First-principles data

the gas-phase ion-pair formation e⁻ + GeMe2F → GeMeF⁺ + CH3⁻ + e⁻
functional: B2GP-PLYP-D3(BJ)//ωB97X-D3(BJ)
remark: not checked against measurements
thermochemical threshold Eth(0 K): 10.66 eV

the gas-phase dissociative electron attachment e⁻ + B(CF3)Cl2 → B(CF3)Cl⁻ + Cl
functional: B2GP-PLYP-D3(BJ)//ωB97X-D3(BJ)
remark: not checked against measurements; a ground state's spin is unsure
thermochemical threshold Eth(0 K): 3.74 eV

gas-phase dissociative ionization e⁻ + Hf(EtCp) → Hf⁺ + EtCp + 2 e⁻
functional: B2GP-PLYP-D3(BJ)//ωB97X-D3(BJ)
remark: not checked against measurements; spin-contaminated; an atom's spin-orbit lowering may be too small
thermochemical threshold Eth(0 K): 10.78 eV

gas-phase dissociative ionization e⁻ + Mo(allyl)(CO)2 → Mo(allyl)(CO)⁺ + CO + 2 e⁻
functional: r2SCAN-D4//ωB97X-D3(BJ)
remark: not checked against measurements; a ground state's spin is unsure
thermochemical threshold Eth(0 K): 8.69 eV